amorphous SiO₂ network averaging 1/6 OH group per Si atom (model stoichiometry Si₃₆O₇₅H₆), one NH3 molecule, at one cell's bottleneck, in a ring of 10 Si and 10 O atoms, centred 2.21 Å from the nearest atom of the undisturbed glass, closest contact H to O 2.02 Å
functional: r2SCAN on r2SCAN+rVV10 geometries
remark: not checked against measurements; the glass is a bond-switching model; a lower path may be missing
energy barrier for permeation from the gas phase to the highest saddle point on the most favourable path through the glass: 0.58 eV
diffusion barrier (highest point on the lowest-barrier path through the glass, relative to the lowest-energy site): 1.28 eV

bare Ir(111), surface Ir atom (bonded to 9 Ir, and to C of the adsorbate; 0.1 Å above the adsorbate-free surface's top heavy atom; one of 2 alike) beside intact adsorbed C2H2, coverage 0.98 per nm²
functional: RPBE ΔSCF on r2SCAN+rVV10 geometries
Ir 4f7/2 BE (vs. E_F, one-point calibration to experiment): 60.60 eV
Ir 4f7/2 CLS relative to the substrate component: -0.21 eV

CF₂ on the hydroxylated (1̄11) facet of monoclinic-phase HfO₂ bearing both terminal (2.3 nm⁻²) and bridging (2.3 nm⁻²) OH, coverage 0.76 per nm², reacted: split into CHF (with H from the surface, on O) and F (on Hf), 1 C-F bond opened
functional: rev-vdW-DF2//r2SCAN+rVV10
remark: not checked against measurements; other products may be lower
reactive chemisorption energy, gas-phase reference (negative = exothermic): -2.72 eV

H-covered Si(001)-2×1, strained by +1.5% in its plane, reaction H* + H* → H2(g) (recombinative desorption) with one atom from each of two neighbouring top atoms that aren't dimerised (SiH-H and SiH-H), 2.44 nm² cell
functional: ωB97M-V//r2SCAN+rVV10
remark: r2SCAN+rVV10 missed its lab check on barriers; a lower path may exist
activation energy barrier (E_a): 3.13 eV
reverse barrier from the adsorbed products: 2.79 eV

isolated neutral K–Rb atom pair, lowest electronic state found, head-on collision, by centre-of-mass energy
functional: scalar-relativistic PBE0
remark: not checked against measurements
minimum interatomic separation R_min in a collision at 1000 eV: 0.545 Å
minimum interatomic separation R_min in a collision at 3000 eV: 0.3733 Å

amorphous InGaZnO_x (In/Ga/Zn molar ratio 3/1/1), Zn atom (bonded to 4 O at 1.95 to 2.02 Å), defect-free, quenched sample 1
functional: DFT (r2SCAN)
remark: such values missed their lab check; a learned potential made the glass
QCC C_Q for Zn-67: -14.6 MHz
electric field gradient asymmetry parameter: 0.81

hydroxylated wurtzite ZnO(0001) surface at a bridging OH coverage of 5.6 nm⁻², band of the O-H stretch of OH bonded to three Zn (2 modes per cell) at the reacting site before the step O-H* + SiMe3(NMe2) → O-SiMe3* + HNMe2, 1.1 nm² cell
functional: DFT-PBEsol
remark: such values missed their lab check in r2SCAN+rVV10; the slab has an unscreened polarization field
intensity-weighted mean harmonic frequency: 3703 cm^-1

clean Ru(0001), surface Ru atom (bonded to 9 Ru, and to Se of the adsorbate; level with the adsorbate-free surface's top heavy atom) beside intact adsorbed H2Se, coverage 0.99 per nm²
functional: r2SCAN on r2SCAN+rVV10 geometries
remark: at best metastable, as a reacted form is lower
ground-state Bader charge of Ru: -0.04 e
QTAIM charge of Ru in the presence of the core hole, including the hole's charge: -0.32 e

reaction Al(N(CH3)2)(MeCp)* → Al(N(CH3)2)* + (MeCp)* on Al/Sc-terminated Al3Sc(111)
functional: harmonic transition-state theory on r2SCAN+rVV10//rev-vdW-DF2
remark: the same calculation in rev-vdW-DF2 missed its lab check on barriers; the surface itself rearranges
base-10 logarithm of the forward reaction rate constant in s⁻¹ at 200 °C: 8.7
base-10 logarithm of the forward reaction rate constant in s⁻¹ at 300 °C: 9.4
base-10 logarithm of the forward reaction rate constant in s⁻¹ at 400 °C: 9.8
common logarithm of the rate constant of the back reaction in s⁻¹ per site, at 300 °C and unit coverages: 6.1

NiAl (space group Pm-3m), Pd on Ni's site
functional: DFT (r2SCAN)
Bader charge on Pd: -2.33 e
local magnetic moment on Pd: 0.0 μ_B
relaxation volume: 5.4 Å³
nearest Pd–Al separation: 2.54 Å
nearest Pd–Ni separation: 2.87 Å

GaInO₄Zn (space group R3m, No. 160), substitutional Ge on the Zn site, ordered model, charge +2
functional: DFT (r2SCAN)
on-site force constant of Ge along the softest direction: 28.0 eV/Å²
middle eigenvalue of the on-site force-constant matrix of Ge: 35.2 eV/Å²
largest eigenvalue of the on-site force-constant matrix of Ge: 35.2 eV/Å²

the aqueous cleavage of the Si-N bond of Si(CH3)(NH2)2-NHSiH3 (a cluster model of SiCN) by HF, 3 further explicit waters, etchant at 1 mol/L, an alternative to the lowest path found, associative path
functional: r2SCAN-D4/SMD//B3LYP-D4
remark: this method missed its lab check; ωB97M-V's Si-N barriers are far below those from measured etch rates
Gibbs free energy of activation ΔG‡ at 25 °C for the greatest climb from the reactants or any previously reached minimum: 67.3 kJ/mol

amorphous Al2O3 with 7.2 OH per nm², reaction C4H10O3P* + H* → BuPO3H2 at a full inhibitor layer of butylphosphonic acid (bound by BuPO3H2 + OH* → PC4H10O3* + H2O; 5.4 per nm²), 1.11 nm² cell
functional: r2SCAN+rVV10
remark: this method missed its lab check on layers' densities and losses; a higher saddle may lie on the way; one patch of a glass that a learned potential made; the slab has a lower form
kinetic barrier: 1.22 eV

initially bare TiN(100), after replacing 2.8 N per nm² by O, 0.71 nm² cell
functional: r2SCAN+rVV10
total number of ruptured back bonds in the cell: 0.0

amorphous InGaZnO_x (In/Ga/Zn molar ratio 1/2/1), Ga atom (bonded to 4 O; 3.91 Å from the defect) at interstitial H (charge +1; as a hydroxyl; nearest metals Ga at 2.5 Å, In at 2.7 Å, Zn at 2.7 Å, In at 2.9 Å and Ga at 2.9 Å)
functional: HSE06 on r2SCAN geometries
remark: such values missed their lab check; a learned potential made the glass; the sign means little, as η is near 1
nuclear quadrupole coupling constant C_Q of ⁷¹Ga: -13.6 MHz

gas-phase reaction Ir(EtCp)(CO)2 → Ir(EtCp)(CO) + CO
functional: RPBE//PBE0-D3(BJ)
remark: not checked against measurements; a ground state's spin is unsure
reaction enthalpy at 298 K: 265.1 kJ/mol

isolated neutral Ar–Br atom pair, lowest electronic state found, head-on collision, by centre-of-mass energy
functional: scalar-relativistic PBE0
remark: not checked against measurements
minimum interatomic separation R_min in a collision at 1 eV: 2.306 Å
minimum interatomic separation R_min in a collision at 3 eV: 2.021 Å
minimum interatomic separation R_min in a collision at 10 eV: 1.682 Å
minimum interatomic separation R_min in a collision at 30 eV: 1.359 Å
minimum interatomic separation R_min in a collision at 100 eV: 1.054 Å
minimum interatomic separation R_min in a collision at 300 eV: 0.779 Å

non-defect In-O bond near the interface of a-In₃GaZn₂O₈ covered by a-Al₂O₃, 3.3 Å into the amorphous In3GaZn2O8 from interface 2, total charge 0, reaction: In-O + H2 → In-H + H-O
functional: hybrid DFT (HSE06)
remark: one path at one site in one model; the bonds that change differ from those named; an end point may not be fully relaxed; the path dips below its end; not checked against measurements
final-state energy, E_FS, with the bare neutral site and H₂ in the gas phase as the energy zero: 0.59 eV

Ti–O bond cleavage in Ti(OH)₃-OTi(OH)₃ (a cluster model of TiO₂) by OH⁻ in aqueous solution, 3 further explicit waters, etchant at 1 mol/L, hydrolysis
functional: PBE0-D3(BJ)/SMD//B3LYP-D4
remark: this method missed its lab check; includes the metal's uptake of water; the metal may hold too few waters; forms with a further bridge, which can be much lower, were left out
Gibbs free energy of the reactant complex relative to the separated reactants at 25 °C: -42.9 kJ/mol
ΔG_TS relative to the free reactants for Ti–O bond scission at 25 °C: -1.2 kJ/mol
relative free energy of the product complex (PC) at 25 °C, with the sum of the isolated reactants set to zero: -21.2 kJ/mol

bare RuAl(110), surface Al atom (bonded to 6 Ru and 4 Al, and to Cl and Nb of the adsorbate; level with the adsorbate-free surface's top heavy atom) beside reacted NbCl5 (split into Cl3Nb (on Al and Ru) and 2 × Cl (on Al and Ru)), coverage 1.00 per nm²
functional: r2SCAN ΔSCF on r2SCAN+rVV10 geometries
remark: its lab check passed, but had no case like this; its calibration, in a metal, may not carry over; other products may be lower
Al 2p3/2 BE (vs. E_F, one-point calibration to experiment): 72.45 eV

Ni₄P₂Y (space group P4₂/mnm, No. 136), r2SCAN structure
functional: DFT (r2SCAN)
Fermi velocity averaged over the Fermi surface: 2.48 ×10⁵ m/s

bare Si(001)-2×1 surface, reaction BH3(g) → BH2* + H* (dissociative adsorption; BH2 goes to the Sb atom and H to the Si atom) at the two atoms of one dimer (bare Si and bare Sb), 2.36 nm² cell
functional: transition-state theory on rev-vdW-DF2//r2SCAN+rVV10
remark: r2SCAN+rVV10 missed its lab check on barriers; a higher saddle may lie on the way; the adsorbed state is at another site
lg(k/s⁻¹), adsorbed state → TS, at 400 °C: 3.4
lg(k/s⁻¹), adsorbed state → TS, at 600 °C: 5.8
lg(k/s⁻¹), adsorbed state → TS, at 800 °C: 7.3
lg(k/s⁻¹), adsorbed state → TS, at 1000 °C: 8.3

δ-Ga₃Ni₅, with the a axis shorter than b
functional: r2SCAN+SOC
remark: not checked against measurements
ρ₀λ product along a (constant mean free path approximation): 11.1 ×10⁻¹⁶ Ω m²
product of bulk resistivity and electron mean free path for current along b, with constant mean free path: 16.5 ×10⁻¹⁶ Ω m²
product of bulk resistivity and electron mean free path for current along c, with constant mean free path: 12.6 ×10⁻¹⁶ Ω m²
orientation-averaged ρ₀λ figure of merit in the constant-mean-free-path approximation: 13.0 ×10⁻¹⁶ Ω m²

OH-terminated α-cristobalite SiO₂(101) bearing 4.9 single Si–OH groups per square nanometer, surface Si atom (bonded to 3 O, and to O of the adsorbate; 1.4 Å below the adsorbate-free surface's top heavy atom) beside adsorbed atomic O, coverage 0.61 per nm²
functional: PBEsol ΔSCF on r2SCAN+rVV10 geometries
remark: its lab check passed, but had no case like this; at best metastable, as a reacted form is lower; a bond of the surface opens
Si 2p3/2 XPS peak position on a binding-energy scale zeroed at the adsorbate-free surface's vacuum level and calibrated with one measured line: 108.14 eV
Si 2p3/2 CLS relative to the substrate component: -0.26 eV